According to HSE06 with spin-orbit coupling, Pt2BP7F24 (R3m) has a spin splitting at the conduction edge in HSE06 of 0.000 meV, a linear coefficient of the conduction edge's spin splitting in HSE06 of 0.01 eV Å, a share of Rashba's pattern in the conduction edge's spins in HSE06 of 0.00 %, a valley splitting of the valence edge in HSE06 of 0.000 meV and an excess of the least direct gap over the band gap with spin-orbit coupling in HSE06 of 0.05 eV.
According to HSE06 with spin-orbit coupling, Be$_{12}$Zn$_{4}$PoSe$_{15}$ (#8) has a spin splitting at the conduction edge in HSE06 of 0.000 meV, a linear coefficient of the conduction edge's spin splitting in HSE06 of 0.01 eV Å, a share of Rashba's pattern in the conduction edge's spins in HSE06 of 0.00 %, a valley splitting of the valence edge in HSE06 of 0.000 meV and an excess of the least direct gap over the band gap with spin-orbit coupling in HSE06 of 0.00 eV.
At the HSE06 with spin-orbit coupling level, Al$_{2}$Bi$_{2}$Sr$_{3}$O$_{3}$ (#155) shows a spin splitting at the conduction edge in HSE06 of 0.000 meV, a linear coefficient of the conduction edge's spin splitting in HSE06 of 0.01 eV Å, a share of Rashba's pattern in the conduction edge's spins in HSE06 of 0.00 %, a valley splitting of the valence edge in HSE06 of 0.000 meV and an excess of the least direct gap over the band gap with spin-orbit coupling in HSE06 of 0.00 eV.